Cs2TeCl4I2 in I4/mmm by PBEsol → cell volume per atom 35.9 Å3/atom
Na2FrSbS4 in I-42m by r2SCAN+rVV10 → cell volume per atom 30.0 Å3/atom
V2Co3 in P21/m by HSE06 → cell volume per atom 11.1 Å3/atom
HfZr3Ni4Ga2Sb2 in C2 by PBEsol → cell volume per atom 17.6 Å3/atom